Calculated properties

Crystal	Symmetry	System	Theory	Remark	Result
gas-phase reaction Zr(CH3O)(MeCp)2(CH3) → Zr(CH3O)(MeCp)(CH3) + MeCp	-	-	a collision-limit estimate on PBE0-D3(BJ) with Lindemann falloff	not checked against measurements	log10(k_max / s⁻¹) at 300 °C in 100 Pa N2, with k_max an upper bound on the rate constant -11.8
ethylcyclopentadiene dehydrogenation (EtCpH* → EtCp* + H*) on Co(0001)	-	EtCpH: 1-ethylcyclopentadiene	rev-vdW-DF2	this method missed its lab check	activation energy (Ea) relative to the adsorbed reactant state 0.26 eV; apparent activation barrier, referenced to the gas-phase reactant -1.51 eV
Al3Ni	Pnma	Al vacancy, the 4c Al site	RPBE + defect scattering theory	not checked against measurements	Δρ0,avg/c in the dilute limit 24.8 μΩ cm per at.%
a free-standing (100) film of 6 cation layers cut from polar orthorhombic (Pca21) HfO2	-	polar axis c, with 1 H2O taken up on each face per 25 Å² cell	one-shot HSE06 on r2SCAN+rVV10 orbitals and geometries	not checked against measurements; sensitive to the arrangement of H; the k-mesh can miss a band edge	Eea relative to the bulk conduction-band edge (mean of both sides) 1.74 eV
the gas-phase reaction Hf(CH3)2Cp2 → Hf(CH3)Cp2 + CH3	-	-	a collision-limit estimate on ωB97M(2)//PBE0-D3(BJ) with Lindemann falloff	not checked against measurements	log10(k_max / s⁻¹) at 300 °C in 100 Pa N2, with k_max an upper bound on the rate constant -7.6
bond scission of adsorbed CCHCHCHCCHO that gives CCCHCHCCHO* and H* on molybdenum (111)	-	-	RPBE//rev-vdW-DF2	not checked against measurements	ΔE_rxn (species adsorbed separately) -0.57 eV
the aqueous oxidation of the Si-Ge bond of SiH(OH)2-GeH3 (a cluster model of SiGe) by HO2⁻	-	3 further explicit waters, etchant at 1 mol/L, an alternative to the lowest path found, multistep oxidation	r2SCAN-D4/SMD//B3LYP-D4	this method missed its lab check; ωB97M-V's barriers for Ge and SiGe are far above those from measured etch rates	effective activation Gibbs energy at 25 °C (maximum rise above the lowest preceding minimum, reactants included) 41.5 kJ/mol
reaction Ru(chd)(CO)3* → Ru(cyclo[CH2CHCHCHCHCH])(CO)3* + H* on Ru(0001) precovered with 10.1 O per nm²	-	1.59 nm² cell, chd: 1,3-cyclohexadiene	r2SCAN+rVV10//rev-vdW-DF2	this method puts whole depositions too far uphill	ΔE_rxn (species adsorbed separately) 0.58 eV
extra H atom at an interstitial site near the amorphous SiO2/amorphous InGaZnO4 interface	-	z = 3.5 Å into a-InGaZnO4 (z = 0 at interface 1), nearest bonded atoms 1 O at q = +1 and 1 Ga at q = -1	r2SCAN meta-GGA	one site in one model; shallow levels aren't counted	equilibrium charge state over the entire bandgap of amorphous InGaZnO4 1 e
TiAl3	I4/mmm	O_i defect, another low-lying interstitial site, oxygen adjacent to 1 titanium and 4 aluminum atoms, 1.83 Å from the nearest titanium position in the perfect crystal	r2SCAN meta-GGA	-	O Bader charge -1.86 e; QTAIM atomic basin volume of O 11.8 Å³
gaseous MoOBr⁺	-	triplet, cation of: bromooxomolybdenum	r2SCAN-D4//ωB97X-D3(BJ)	the singlet is spin-contaminated, so the true gap is probably about twice this	electronic energy of the singlet state with respect to the triplet state 0.17 eV
non-crystalline In-Zn oxide of metal composition In:Zn = 1:2	-	Zn atom (bonded to 5 O at 2.00 to 2.24 Å), defect-free quenched configuration #2	r2SCAN with semicore states	such values missed their lab check; a learned potential made the glass	⁶⁷Zn quadrupolar coupling constant C_Q -11.2 MHz
Ti substituting for Si at the (131) twin boundary in C54 TiSi2	-	1.37 at./nm² of solute, a < b < c	r2SCAN + Landauer transport	this method missed its lab check on pure metals' clean boundaries; may not be converged	change in specific resistance relative to the clean grain boundary -0.050 fΩ m²; RA product 1.89 fΩ m²; mean electron reflectivity 54.1 %; ballistic Landauer conductance per unit area 0.2862 ×10¹⁵ S/m²
diffusion of the interstitial H along the Σ9 (221)[1-10] symmetric tilt grain boundary in diamond-cubic Si	-	charge state +1	DD-PBE0	not checked against measurements; no finite-size charge correction	migration barrier Em, [1-10] direction 0.66 eV; migration barrier Em, [11-4] direction 0.78 eV; excess migration barrier over bulk for the easiest direction 0.20 eV
the gas-phase oxidative addition Rh(EtCp) + H2 → RhH2(EtCp)	-	-	ωB97M-V//ωB97X-D3(BJ)	this method missed its lab check on activation energies; DFT didn't confirm the whole path	enthalpy of the transition state at 298 K relative to the separated reactants for step 2 of 2 on the triplet pathway -21.9 kJ/mol
crystalline Si3Ge (P-4m2) with 7.5×10²⁰ cm⁻³ of C impurities at 2.08% Si-site occupancy	-	ordered alloy, periodic array of neutral dopants, site beside 4 Si, at the undoped r2SCAN lattice, site symmetry -42m, no spin-orbit coupling	r2SCAN meta-GGA	not checked against measurements; another form is close in energy, and other methods may prefer it	rms electron–impurity matrix element times supercell volume at momentum transfer 0.57 Å⁻¹, 0.21 eV from the band edge 50 eV Å³
MgO	Fm-3m	Sn_Mg defect, neutral charge state	r2SCAN + T-matrix and Boltzmann transport	this method missed its lab check	κ_lat(300 K) at a defect concentration of 1×10¹⁷ cm⁻³ 53.7 W/m-K; lattice thermal conductivity (LTC) with 1 × 10^18 defects/cm^3 at T = 300 K 53.4 W/m-K; phonon contribution to the thermal conductivity at 300 K with 1 × 10¹⁹ defects per cm³ 50.2 W/m-K; phonon thermal conductivity at 300 K and a defect density of 1 × 10²⁰ cm⁻³ 36.0 W/m-K; lattice thermal conductivity at 300 K for a defect concentration of 1 × 10²¹ cm⁻³ 14.5 W/m-K
the gas-phase dissociative ionization e⁻ + tBuBr → tBu + Br⁺ + 2 e⁻	-	parent molecule: tert-butyl bromide	CCSD(T)//ωB97X-D3(BJ)	-	thermochemical threshold Eth(0 K) 14.66 eV
gaseous Si(OEt)4	-	name: tetraethoxysilane (TEOS)	B2GP-PLYP-D3(BJ)//ωB97X-D3(BJ)	not checked against measurements	IE_v 9.95 eV; adiabatic ionization energy 9.36 eV
4-formula-unit SrTiO3 perovskite supercell with 1 Ba substituted for Sr	-	(110) epilayer, in-plane strain ε∥ = +2%, space group Pm, pseudocubic a ≤ b	DFT-LDA	not checked against measurements; for one orientation of the dopants	a 3.896 Å; unit-cell edge length b 3.896 Å; cell length c 3.957 Å; cell volume per formula unit 60.03 Å³; average M–X–M angle between connected octahedra 173.7 deg; max. cell-angle deviation from 90° 1.8 deg
tetragonal-phase (P4mm) PbTiO3(001) with SrO-terminated SrRuO3(001) top and bottom contacts shorted together	-	17 cation planes thick, ending in TiO2, cubic perovskite SrRuO3 strained to fit the film, abrupt single-domain model, with Al in place of all the outermost cations at its top interface, polarized toward the top interface, reached by spontaneous reversal from the opposite polarity	RPBE on r2SCAN+rVV10 geometries	not checked against measurements; sensitive to spin; carriers spilled into the film in r2SCAN+rVV10, so barriers and fields reflect a pinned band edge, not the interface	through-thickness electric field in the film (positive along P, negative against it) -2.8 MV/cm
LiGe	I4_1/amd	r2SCAN-relaxed structure	LAK	-	a-axis ρ₀λ figure of merit in the constant-mean-free-path approximation 17.1 ×10⁻¹⁶ Ω m²; resistivity–mean free path product for transport along c, constant-λ approximation 21.1 ×10⁻¹⁶ Ω m²; ρ·λ (constant-MFP model, with ρ taken as 3/Tr σ) 18.2 ×10⁻¹⁶ Ω m²
near-interface Si dangling bond with three C back-bonds at SiO2/4H-SiC(1-100)	-	0.2 Å into the 4H-SiC from interface 1, total charge 0, reaction: Si• + H2 → Si-H + H	r2SCAN+rVV10	one path at one site in one model; a doubtful saddle; no saddle lies above both ends; the same calculation in HSE06 missed its lab check	forward activation energy 0.89 eV
ZrO2 with the monoclinic P21/c structure, Er acceptors on 6.25% of the cation sublattice, O-site vacancies (1.56%) providing charge compensation	-	in-plane cell vectors of the polar phase's (001) plane scaled by -2% biaxial strain, own orientation of lowest energy, one special quasi-random Zr30Er2O63 cell	r2SCAN meta-GGA	not checked against measurements	shortest pseudocubic lattice parameter 4.985 Å; intermediate-length cell edge in the pseudocubic setting 5.189 Å; largest of the three pseudocubic cell lengths 5.426 Å
oxygen vacancy in amorphous In–Ga–O (In:Ga = 1:1)	-	sample #6, 180 atoms	r2SCAN meta-GGA	a learned potential made the glass; not checked against measurements	percolation threshold energy for long-range hopping above the most stable site, charge state +2 1.29 eV
non-crystalline In-Zn oxide of metal composition In:Zn = 1:3	-	Zn atom (neighbours O at 1.89, 1.99 and 2.00 Å; H at 1.71 Å; nearest metal Zn at 2.72 Å; 1.71 Å from the defect) at an O vacancy holding one H (charge -1; as H on metal; the missing O was bonded to 1 In and 3 Zn; nearest metals Zn at 2.0 Å, Zn at 2.1 Å, Zn at 2.4 Å, In at 2.5 Å and Zn at 3.1 Å)	LAK on r2SCAN geometries	such values missed their lab check; a learned potential made the glass; it may ionize in a larger cell; metals trap two of the electrons, and in HSE06 such forms are almost never as stable as charge +1; includes a lasting rearrangement of the glass	⁶⁷Zn quadrupolar coupling constant C_Q 17.0 MHz; quadrupolar asymmetry parameter ηQ 0.70
V_O in a-InGaZnO4 (cooling rate 270 K/ps)	-	N = 168 atoms, sample 7, EF − E_CBM = 0, with respect to ½O2	HISS	a learned potential made the glass; not checked against measurements; corrected for the glass's own relaxation	formation energy at the most stable site in charge state +2 2.83 eV
wurtzite GaN	P6_3mc	Fe_Ga–Vac_Ga pair, charge state -3, total spin 5/2, approximate point group C1	HSE06 hybrid DFT	-	N↑ − N↓ summed over all Fe atoms 4.07 electrons; N↑ − N↓ summed over all Ga atoms 0.11 electrons; N↑ − N↓ summed over all N atoms 0.82 electrons
Bi_i in amorphous Al2O3	-	+1 charge state, Fermi level at the middle of the gap, averaged over supercells using the most stable site in each	r2SCAN+rVV10 on r2SCAN geometries	not checked against measurements; a learned potential made the glass	solution energy with respect to elemental bulk Bi 2.60 eV; solution energy relative to an isolated Bi atom 0.06 eV
wurtzite AlN co-doped with Ca (8.33% of cation sites) and Si (8.33% of cation sites)	-	single-domain (0001) epitaxial film, 0% biaxial strain, alloy modeled by one Al40Ca4Si4N48 SQS	r2SCAN+rVV10	not checked against measurements	piezoelectric constant e33 1.52 C/m2; piezoelectric constant e31 -0.53 C/m2; piezoelectric constant e15 -0.37 C/m2; substrate-clamped piezoelectric coefficient (e31,f) -1.04 C/m2
polar orthorhombic (Pca21) ZrO2 with Ti on 6.25% of the cation sites	-	(001)-oriented film at +1% epitaxial strain, biaxial, one Zr30Ti2O64 special quasirandom structure, uniform switching through the t-phase	r2SCAN+rVV10	the tetragonal structure is distorted	average relative displacement of anions and cations on polarization reversal 0.522 Å; anion effective charge Z_eff averaged over its displacement -1.93 e
the gas-phase dissociative electron attachment e⁻ + BHF2 → BHF⁻ + F	-	-	r2SCAN-D4//ωB97X-D3(BJ)	not checked against measurements	thermochemical threshold Eth(0 K) 7.13 eV